amorphous oxide of Ga and Zn in the atomic ratio 1:2, O atom (bonded to 4 Zn; 3.09 Å from the defect) at an O vacancy holding one H (charge -1; as H on metal; the missing O was bonded to 1 Ga and 2 Zn; nearest metals Zn at 1.4 Å, Ga at 1.6 Å, Zn at 2.3 Å, Zn at 3.2 Å and Zn at 3.3 Å) by r2SCAN (remark: not checked against measurements; a learned potential made the glass; metals trap two of the electrons, and in HSE06 such forms are almost never as stable as charge +1; without the cell's charged background, about 0.2 eV higher per unit of positive charge; with the core hole its sign may differ) => initial-state O 1s binding-energy shift (relative to its element's mean in the defect-free film) 0.26 eV, initial-state O 1s binding-energy shift (relative to the same atom without the defect) 0.02 eV
amorphous oxide of Ga and Zn in the atomic ratio 5:1, O atom (bonded to 2 Ga and 1 Zn; 2.80 Å from the defect) (the lower in coupling of 2 such) at interstitial H (charge -1; as H on metal; nearest metals Zn at 1.6 Å, Ga at 1.8 Å, Ga at 2.7 Å, Ga at 2.8 Å and Ga at 2.8 Å) by LAK on r2SCAN geometries (remark: such values missed their lab check; a learned potential made the glass; usually not the lowest form at this charge) => quadrupole coupling C_Q of ¹⁷O 4.33 MHz
hydroxylated monoclinic-phase HfO2 (-111), OH site density 2.3 per nm² terminal plus 2.3 per nm² bridging, reaction O-H* + O-Ti(OiPr)3* → (O)2Ti(OiPr)2* + iPrOH (later ligand exchange; following O-H* + Ti(OiPr)4 → O-Ti(OiPr)3* + iPrOH; the grafted Ti is bonded to two O of the surface), surface supercell of 1.31 nm² by HSE06-D3(BJ)//r2SCAN+rVV10 (remark: not checked against measurements) => reaction energy (to the separated products) 2.87 eV, reaction energy (to the separated products, at the best site found) 2.55 eV, reaction energy (to the adsorbed products, before desorption) 1.42 eV, desorption energy of the gaseous product 1.45 eV
TiSi2 (Fddd), C54 structure, b < a < c, uniaxial strain perpendicular to (010), in-plane lattice parameters fixed by r2SCAN (remark: not checked against measurements; approximate; only a few wavevectors were tested) => true stress at the first instability (by a soft phonon) 28.5 GPa, engineering tensile strain at the first instability 15.6 %
wurtzite AlN (P63mc), Sc on Al's site next to a vacancy of N, charge +2, spin 1/2, about Cs symmetry, nucleus: Al with 3 N at 1.82 to 1.84 Å, 3.43 Å from the atom with the most spin by DD-PBE0 on HSE06 geometries => quadrupole coupling eQVzz/h of ²⁷Al 25.8 MHz, net spin on the atom (in its Voronoi cell) 0.059 electrons
O vacancy near the interface of an amorphous HfO2 layer on a WSe2 monolayer, 6.3 Å into the amorphous HfO2 from interface 1, total charge 0, reaction: among the atoms of the O vacancy + H2, a step that breaks Hf-O, Hf-O, Hf-O and Hf-H and forms Hf-H and Hf-O by HISS (remark: one path at one site in one model; the start differs between HSE06 and r2SCAN; not checked against measurements) => energy of the initial state relative to the neutral site alone and H2 in the gas -1.21 eV
monoclinic ZrO2 (P21/c), indium-on-zirconium substitution, charge +1, spin 1, about C1 symmetry, nucleus: Zr with 7 O at 2.08 to 2.21 Å, 3.75 Å from the atom with the most spin by DD-PBE0 on HSE06 geometries (remark: a lower, rearranged state exists; the isotropic part is numerically unsure by about 3 MHz; the isotropic part lacks core polarization) => isotropic ⁹¹Zr hyperfine coupling a 6.33 MHz
clean Co(0001) surface, C atom (bonded to 2 H and 2 C; one of 2 alike) of intact adsorbed (benzene)(1,3-cyclohexadiene)ruthenium, adsorbed at a surface density of 1.19 × 10¹⁴ per cm² by PBEsol ΔSCF on r2SCAN+rVV10 geometries (remark: not checked against measurements; partly dissociated, with a bond stretched by over 18%; the hole is probably overscreened in this small cell; a charge-transfer final state, so the main line may lie higher) => core-level C 1s binding-energy shift (relative to C bonded to 2 H and 2 C in gaseous Ru(C6H6)(chd), after adding the adsorbate-free surface's work function) 0.10 eV
TiAlN2 (I41/amd), vacancy-mediated migration of iridium, ordered alloy, substitutional on the N site, paired with a N vacancy by r2SCAN (remark: this method missed its lab check; diffusion in real samples may be far faster) => activation energy of diffusion with equilibrium vacancies (against N2) 6.57 eV
aqueous HF/H3PO4 etching of the Si-O bond of Si(OH)F2-OH, 3 additional explicit water molecules, 1 M preassociated etchant, associative pathway by r2SCAN-D4/SMD//B3LYP-D4 (remark: this method missed its lab check; a structure keeps a stray imaginary mode) => Gibbs energy of the third transition state relative to the separated reactants (Si-O breaks, 25 °C) 19.4 kJ/mol
complex of one oxygen vacancy and 2 fluorine atoms near the interface of amorphous HfO2 on single-layer WS2, 1.1 Å from interface 1 on the amorphous HfO2 side by r2SCAN+rVV10 (remark: one site in one model; shallow levels aren't counted) => stable charge across the gap of monolayer WS2 0.00 e
Si–Si scission by aqueous HF/H3O⁺ in SiH(SiH3)(OH)-SiH3 (Si cluster model), 3 additional explicit water molecules, 1 M preassociated etchant, associative pathway by LC-ωPBE-D3(BJ)/SMD//B3LYP-D4 (remark: this method missed its lab check) => Gibbs energy of the reactant complex relative to the separated reactants (25 °C) 20.3 kJ/mol, Gibbs energy of the first transition state relative to the separated reactants (Si-F forms and H transfer, 25 °C) 85.2 kJ/mol, Gibbs energy of the first intermediate relative to the separated reactants (adduct, 25 °C) 71.3 kJ/mol, Gibbs energy of the second intermediate relative to the separated reactants (adduct, 25 °C) 24.7 kJ/mol, Gibbs energy of the third transition state relative to the separated reactants (Si-Si breaks and 2 H transfers, 25 °C) 122.5 kJ/mol, Gibbs energy of the product complex relative to the separated reactants (25 °C) -84.8 kJ/mol
C-doped AlAs (F-43m, 6.25% of As sites substituted, 1.4×10²¹ cm⁻³), neutral dopants in a periodic supercell, undoped r2SCAN lattice parameters, without SOC by r2SCAN (remark: not checked against measurements) => dopant scattering potential for holes (rms matrix element times cell volume, between states 0.78 Å⁻¹ apart and 0.18 eV from the band edge) 62 eV Å³
initially bare CoSi2(111), ending in a Si-Co-Si trilayer, after adsorbing 0.9 S per nm², removal of one surface atom as Co(g), 1.10 nm² cell by RPBE//r2SCAN+rVV10 (remark: not checked against measurements; an upper bound) => removal energy (at the easiest site found, with any ligands taken from the surface) 4.84 eV
(01-12) surface of InF3, ligand transfer F* + HBr → Br* + HF, which hands Br to a top In atom (originally bonded to 6 F), cell area 1.17 nm² by r2SCAN+rVV10 (remark: not checked against measurements) => adsorption energy before reaction (negative if bound) -0.42 eV, reaction energy (from the separated reactants to the separated products) -0.50 eV, reaction energy (from the separated reactants to the adsorbed products, before desorption) -1.15 eV, desorption energy of the gaseous product 0.65 eV
(101) surface of α-cristobalite SiO2 with 4.9 NH2 groups per nm², band of the Hf-N stretch of N bonded to two C and Hf (mixed with the rock of CH3 bonded to C; rock of CH3 bonded to N; the higher in wavenumber of 2 such; 2 modes per cell) at the reacting site after the step N-H* + Hf(NEtMe)4 → N-Hf(NEtMe)3* + HNEtMe, simulation cell of 1.6 nm² by rev-vdW-DF2 (remark: one of several forms of this termination; the product may have lower forms) => mean length of the stretching bonds 2.073 Å
amorphous oxide of In and Ga in the atomic ratio 3:1, In atom (bonded to 6 O; 3.91 Å from the defect) at interstitial H (charge -1; as H on metal; nearest metals In at 1.8 Å, In at 2.3 Å, Ga at 2.4 Å, Ga at 2.6 Å and Ga at 2.9 Å) by r2SCAN (remark: such values missed their lab check, which had only other elements; a learned potential made the glass; it may ionize in a larger cell; usually not the lowest form at this charge; the sign means little, as η is near 1) => quadrupole coupling C_Q of ¹¹⁵In -171 MHz, field-gradient asymmetry η 1
surface reaction CH3CH2I(ads) → C2H5(ads) + I(ads) on Rh(111) precovered with 1.9 ethylcyclopentadienyl groups per nm², A = 1.57 nm² by r2SCAN+rVV10//rev-vdW-DF2 (remark: the same calculation in rev-vdW-DF2 missed its lab check on clean surfaces' barriers; the slab's lower magnetic state isn't used) => activation barrier from the adsorbed reactant 0.39 eV, reverse activation barrier from the separately adsorbed products 1.77 eV
2H-WSe2 (P63/mmc), nitrogen-on-selenium substitution complexed with a vacant selenium site, 2H polytype, at the measured lattice, charge +1, C3v symmetry, local vibrational mode: the highest of 2, 2-fold degenerate by r2SCAN => isotope shift of the harmonic wavenumber (¹⁵N in place of ¹⁴N at the defect's N) -23.4 cm-1
gaseous AlBr3(OMe2), name: tribromo(dimethyl ether)aluminium by binary-encounter-Bethe (BEB) theory on Hartree-Fock orbitals with an ωB97M-V threshold (remark: this method missed its lab check) => peak total electron-impact ionization cross section 20.9 Å²
atomic H overlayer on ZrSi2(021) with Si termination, axes c < a < b, 9.8 H atoms/nm² by r2SCAN+rVV10 on rescaled rev-vdW-DF2 geometries (remark: the same calculation in rev-vdW-DF2 missed its lab check on pure metals) => mean adsorption energy per H atom (H taken from gaseous ½ H2, negative if exothermic) -0.22 eV
3C-SiC, indium-on-carbon substitution, 300 K, defect conc. 1E20/cm3, q = +1, 2 unpaired e⁻, relaxation-time approx., excl. free-carrier scattering by r2SCAN + T-matrix and Boltzmann transport (remark: this method missed its lab check on dopants that give free carriers; the defect's scattering is probably a little low; leaves out scattering by the defect's spin or reorientation; may not be converged in the phonon mesh; rough, as its electronic state depends on the k-points) => phonon frequency (below which 50% of the heat is carried) 1.9 THz, phonon mean free path (below which 50% of the heat is carried) 1500 nm
amorphous oxide of In and Ga in the atomic ratio 1:5, Ga atom (bonded to 5 O; 3.74 Å from the defect) at interstitial H (charge +1; as a hydroxyl; nearest metals Ga at 2.4 Å, Ga at 2.5 Å, Ga at 2.7 Å, Ga at 2.7 Å and In at 3.5 Å) by HSE06 on r2SCAN geometries (remark: such values missed their lab check; a learned potential made the glass; includes a lasting rearrangement of the glass) => quadrupole coupling C_Q of ⁷¹Ga -23.9 MHz
amorphous InGaZnO4 with a surface OH density of 6.9 nm⁻², band of the antisymmetric C-H stretch of CH3 bonded to C (6 modes per cell) at the reacting site before the step O-H* + O-SiH2(NHtBu)* → (O)2SiH2* + tBuNH2 (earlier: SiH2(NHtBu)2 binds at O-H and loses NHtBu as tBuNH2), simulation cell of 1.2 nm² by rev-vdW-DF2 (remark: one small patch, and a learned potential made the glass) => mean length of the stretching bonds 1.103 Å
bare GaN(10-10), ordered monolayer of the sulfonic acid C10H5F17O3S (R-SO3H → RSO3* + H*, R = 1H,1H,2H,2H-perfluorodecyl, H* on a surface anion), 2.03 molecules per nm², 1 per cell by r2SCAN+rVV10 on rev-vdW-DF2 geometries (remark: not checked against measurements) => reaction energy per molecule (from the uncoated surface and the gas, negative if favourable) -4.98 eV
fluorinated (-111)-oriented slab of monoclinic HfO2 with 18.3 × 10¹⁴ fluorine atoms per cm², reaction Hf* + 4 F* + Hacnac(g) → Hf vacancy + HfF3(acnac)(g) + HF(g) (acnac = 4-iminopent-2-en-2-olate) at a top Hf atom (originally bonded to 6 F; already out on the surface, 6.3 Å from its lattice site), 1.31 nm² supercell with the surface rebuilt by HSE06-D3(BJ)//r2SCAN+rVV10 (remark: r2SCAN+rVV10 missed its lab check on which materials etch; the surface has many rebuilt forms, and lower ones may exist; the surface is metastable, as it has a lower form) => overall reaction energy per atom removed 2.20 eV
reactant adduct in the vapor-phase ligand-exchange step HfH2Cl2 + BH3 → HfH3Cl + BH2Cl, S = 0 by ωB97X-D3(BJ) => B-Cl distance (bond that the reaction forms) 3.91 Å, B-Cl Mayer bond order (bond that the reaction forms) 0.00
the fourth transition state in the aqueous cleavage of the Si-N bond of Si(NH2)2(OH)-N(SiH3)2 (a cluster model of silicon nitride) by F⁻ with NH4⁺, 3 further explicit waters, etchant at 1 mol/L, its parts already together, associative path; at this point: 2 H transfers by ωB97M-V/SMD//B3LYP-D4 => Si-N Wiberg bond order (bond to the leaving group) 0.40, intrinsic atomic orbital charge on the central Si 1.79 e, intrinsic atomic orbital charge on the leaving N -1.11 e
gas-phase ligand-exchange reaction HfI4 + Zn(C2H5)2 → Hf(C2H5)I3 + Zn(C2H5)I by ωB97M-V on a saddle from the learned potential OrbMol-v2 (remark: not checked against measurements; DFT didn't confirm this saddle) => transition-state electronic energy relative to the separated reactants (singlet path) -41.2 kJ/mol
adsorbate-free c(4×4)β GaAs(001), reaction Te(C2H5)2(g) → TeC2H5* + C2H5* (dissociative adsorption) at the two atoms of one dimer (bare As and bare As), site: central dimer of a block, cell area: 1.28 nm² by RPBE//r2SCAN+rVV10 (remark: r2SCAN+rVV10 missed its lab check on barriers) => activation barrier (from the adsorbed state) 1.85 eV, transition-state energy (relative to the separated reactants) 2.00 eV, reverse barrier 1.27 eV, overall barrier (largest rise from any state to a later one) 2.00 eV
a-Al2O3 with Mo(110) top and bottom electrodes, Al atom (bonded to 4 O at 1.83 to 2.01 Å and 2 Mo at 2.80 to 3.14 Å; 2.4 Å into the amorphous Al2O3 from the electrode's outer plane) in a stack by LAK ΔSCF on r2SCAN geometries (remark: atoms' shifts narrowly missed their lab check; one small model of the interface; the stack has a lower, rebuilt form; the shift's zero is unsure by a few tenths of an eV; the frozen core made Al's shifts 12% off in test molecules) => core-level Al 2p binding-energy shift (relative to the mean line 3 to 5.5 Å from the metal in the amorphous Al2O3) -1.12 eV
gaseous Si(iBu)Cl2, name: dichloro(isobutyl)silicon by binary-encounter-Bethe (BEB) theory on G0W0 levels//ωB97X-D3(BJ) (remark: not checked against measurements) => electron energy at the peak of the ionization cross section 69 eV